First-principles data

Formula	Symmetry	Theory	Remark	Orientationally averaged effective hole mass (harmonic average) [m₀]
PbZrSi2O7	C2	MS2	doubtful	1.868